Calculated properties

The (11-20) surface of Ga2NP (P3m1) (5.3 Å film) was studied in vdW-DF2 (remark: doubtful: it includes the strain energy of another functional's geometry), where its surface energy equals 0.5 J/m2.